First-principles data

| crystal | space group | system | method | result |
|---|---|---|---|---|
| ordered IrIn0.5Ga0.5 | P4/mmm | (110) slab, 8.4 Å film | HSE06 | E_vac − EF 4.77 eV |
| cesium dibromoiodide (CsIBr2) | R-3m | (11-20) slab, 16.1 Å film | r2SCAN+SOC | electron affinity (EA) 3.89 eV |
| AlZn5Cu6 | Cmmm | - | PBEsol | atomic volume 12.4 Å^3/atom |
| Ru5V4Sc | P4/mmm | (110) slab, 6.4 Å film | r2SCAN | mean NN distance 2.506 Å; geometric slab thickness excluding atomic radii 4.983 Å; minimum interatomic distance 2.389 Å |